Calculated properties

NbW2Al5 (P4/mmm) / r²SCAN / D(E) averaged from about 0.2 eV below to about 0.2 eV above E_F 0.652 states/eV per atom